DFT results

SiO2 on Si0.75Ge0.25(110) strained to Si, Si dangling bond (backed by three Si, a centre of the Pb family) near the interface, 0.9 Å into the Si0.75Ge0.25 from interface 1, total charge 0, reaction: Si• + NH3 → Si-NH2 + H by RPBE (remark: one path at one site in one model; the bonds that change differ from those named; the released atom ends up bonded, not free; the products have a lower arrangement; not checked against measurements) => E<sub>FS</sub> − E(DB⁰) − E(NH<sub>3</sub>, gas) 1.17 eV